HSEsol run on ordered In₀.₇₅Ga₀.₂₅P₀.₅Sb₀.₅ (space group R3m), neutral vacant In site (next to 4 P), 32-site supercell finished: average DOS within approximately ±0.4 eV of the Fermi level = 0.232 states/eV per atom